First-principles data

| crystal | symmetry | method | result | lab value |
|---|---|---|---|---|
| rhombohedral CaCuF6 | R-3m | r2SCAN | modulus of the copper nuclear quadrupole coupling e²Qq/h 1.31 MHz; highest-frequency Cu NQR line 0.656 MHz; Vzz at the F nucleus 21.5 ×10²¹ V/m²; EFG asymmetry parameter η at the F site 0.30 | - |
| RbPu2F8 | C2/m | r2SCAN | NN Pu–F separation 2.30 Å; NN Rb–F separation 2.86 Å | - |
| Ag5Zn | P-62m | r2SCAN | Ag 4d electron count per atom (filled states) 9.9; occupied Ag 4d band center relative to the Fermi level -4.90 eV; Zn 3d electron count per atom (filled states) 10; occupied Zn 3d band center relative to the Fermi level -7.62 eV | - |
| tetragonal La2GeWO8 | I-4 | r2SCAN | NN Ge–O separation 1.78 Å; NN W–O separation 1.79 Å; NN La–O separation 2.50 Å | - |
| tetragonal CoNi2Al3 | P4/mmm | r2SCAN | avg. Im ε_inter for λ from 800 to 2500 nm 10 | - |
| tetragonal CePu2PN5 | I4/mcm | r2SCAN | theoretical band gap Eg 0.00 eV | - |
| tetragonal ScCuAs2 | P4/nmm | r2SCAN | 3d-projected local density of states at the Fermi level per eV per scandium atom 0.20; 3d-projected local density of states at the Fermi level per eV per copper atom 0.087; 4s-projected local density of states at the Fermi level per eV per arsenic atom 0.024; 4p-projected local density of states at the Fermi level per eV per arsenic atom 0.22 | - |
| TiCu9In2 | R-3m | r2SCAN | nearest-neighbour spacing d(Cu–Cu) 2.42 Å; NN Cu–In separation 2.77 Å; NN Ti–Cu separation 2.82 Å | - |
| rhombohedral GdTc3O12 | R3c | r2SCAN | theoretical smallest valence-to-conduction band separation at the same k-point 3.78 eV | - |
| orthorhombic Ca2Cu5Si3 | Ibam | r2SCAN | imaginary dielectric function ε2 (interband only) at 0.5 eV 133; imaginary dielectric function ε2 (interband only) at 0.75 eV 65; imaginary dielectric function ε2 (interband only) at 1 eV 39; imaginary dielectric function ε2 (interband only) at 1.25 eV 23; imaginary dielectric function ε2 (interband only) at 1.5 eV 17; imaginary dielectric function ε2 (interband only) at 2 eV 11 | - |
| tetragonal Ni3Pd | I4/mmm | r2SCAN | optical dielectric constant (real part, 633 nm) -16; imaginary part of the dielectric function at 633 nm 23 | - |
| C16H12Ag2N8 | P-1 | r2SCAN+rVV10 | C44 6.6 GPa; C55 11.3 GPa; C66 8.3 GPa; C14 3.0 GPa; C15 -8.3 GPa; C16 -2.9 GPa | - |
| triclinic Y3RhPd | P-1 | r2SCAN | average Bader volume of Y 18.9 Å³; average Bader volume of Rh 33.2 Å³; average Bader volume of Pd 30.4 Å³ | - |
| monoclinic MnCu5Au4 | C2/m | r2SCAN | largest on-site spin moment (sphere-integrated) 4.14 μ_B | - |
| SrYAgSe3 | C2/m | r2SCAN+rVV10 | me* (DOS) 0.46 m₀; effective DOS Nc (T = 300 K) 7.9e+18 per cm³; spacing of the two lowest CBs 0.62 eV; effective hole mass 0.54 m₀; density-of-states mass md* for holes 0.95 m₀; hole effective density of states (Nv) at 300 K 2.3e+19 per cm³ | - |
| Ba3NiSn4 | Pmmn | r2SCAN | NN Ni–Sn separation 2.59 Å; NN Ba–Ni separation 3.29 Å | - |
| cubic NaCl3 | Pm-3n | r2SCAN | avg. Im ε_inter for λ from 800 to 2500 nm 6.7 | - |
| LaSF | P63/mmc | r2SCAN | NN La–F separation 2.49 Å; NN La–S separation 2.89 Å | - |
| cubic Sr3Zn4Al4 | I-43m | r2SCAN | average Bader volume of Sr 21.2 Å³; average Bader volume of Zn 30.3 Å³; average Bader volume of Al 17.2 Å³ | - |
| Mg3Ag4Ge | I4/mmm | r2SCAN | reflectivity (450 nm) 68 %; reflectivity (550 nm) 66 %; reflectivity (633 nm) 66 %; reflectivity (650 nm) 67 % | - |
| monoclinic KFeInF6 | C2/c | r2SCAN+U | energy above the ground-state hull 33 meV/atom; ρ_calc 3.57 g/cc | - |
| monoclinic InBr2F | C2/m | r2SCAN+rVV10 | me* along b 0.44 m₀; effective electron mass at 2° to the ab-plane normal 0.52 m₀; electron m* at 2° relative to the a axis 0.57 m₀ | - |
| olivine-type Ca2SnS4 | - | HSE06 | theoretical band gap Eg 3.44 eV | Ca2SnS4 (orthorhombic): band gap 2.32 eV |
| orthorhombic ErZn2 | Imma | r2SCAN | nearest-neighbour spacing d(Zn–Zn) 2.53 Å; NN Er–Zn separation 3.00 Å | - |